DFT results

compound	space group	system	theory	remark	result
orthorhombic TiSi	No. 62	solute V atoms, Δμ_i ≤ 0 and vacancy E_f ≥ 0 as the only bounds on the rich limits, no limits from other compounds	RPBE on r2SCAN geometries	the same calculation in r2SCAN missed its lab check	equilibrium activation energy of diffusion by Ti vacancies, from its most stable site (Ti-rich) 6.14 eV; equilibrium activation energy of diffusion by Ti vacancies, from its most stable site (Si-rich) 4.66 eV
hexagonal TiB2	No. 191	solute Os atoms, Δμ_i ≤ 0 and vacancy E_f ≥ 0 as the only bounds on the rich limits, no limits from other compounds	DFT (r2SCAN)	this method missed its lab check; may not be converged with the cell's size; this route is in doubt	equilibrium activation energy of diffusion by Ti vacancies, from its most stable site (Ti-rich) 10.15 eV; equilibrium activation energy of diffusion by Ti vacancies, from its most stable site (B-rich) 6.79 eV
cubic TiN	No. 225	solute Y atoms, Δμ_i ≤ 0 and vacancy E_f ≥ 0 as the only bounds on the rich limits, no limits from other compounds	optB86b-vdW on r2SCAN geometries	the same calculation in r2SCAN missed its lab check	equilibrium activation energy of diffusion by Ti vacancies, from its most stable site (Ti-rich) 6.08 eV; equilibrium activation energy of diffusion by Ti vacancies, from its most stable site (N-rich) 3.57 eV
hexagonal Ti5Si3	No. 193	solute K atoms, Δμ_i ≤ 0 and vacancy E_f ≥ 0 as the only bounds on the rich limits, no limits from other compounds	DFT (r2SCAN)	this method missed its lab check	equilibrium activation energy of diffusion by Ti vacancies, from its most stable site (Ti-rich) 5.31 eV; equilibrium activation energy of diffusion by Ti vacancies, from its most stable site (Si-rich) 4.00 eV
orthorhombic TiSi2	No. 63	solute V atoms, Δμ_i ≤ 0 and vacancy E_f ≥ 0 as the only bounds on the rich limits, no limits from other compounds	RPBE on r2SCAN geometries	the same calculation in r2SCAN missed its lab check; this route is in doubt	equilibrium activation energy of diffusion by Ti vacancies, from its most stable site (Ti-rich) 7.62 eV; equilibrium activation energy of diffusion by Ti vacancies, from its most stable site (Si-rich) 5.44 eV